Calculated properties

compound  symmetry  theory  elastic constant C44 [GPa]  Poisson's ratio (Hill average)  longitudinal speed of sound in a polycrystal [km/s]  transverse speed of sound in a polycrystal [km/s]  elastic Debye temperature [K]
Ta3Mo4  R-3m  EAM (force field)  89.96  0.318  5.167  2.671  349.3
Sn2SiGeO8  I-4m2, tetragonal  rigid-ion Morse (force field)  61.49  0.340  7.310  3.598  537.3